At the r2SCAN-D4//rev-vdW-DF2 level, Rh4F20 as a crystalline solid (molecular crystal, SG P21/c, 2 f.u./primitive cell) (remark: the same calculation in rev-vdW-DF2 missed its lab check on differences between like compounds; melting and decomposition are ignored; the crystal's vibrations may need more k-points; a free molecule has an imaginary mode; a free molecule's electronic state is unsure) shows a log10 VP (Pa, 25 °C) of -3.9, a log10 VP (Pa, 50 °C) of -2.2, a log10 VP (Pa, 100 °C) of 0.5, a log10 VP (Pa, 150 °C) of 2.6 and a T_sub at a vapor pressure of 1 Torr of 411 K.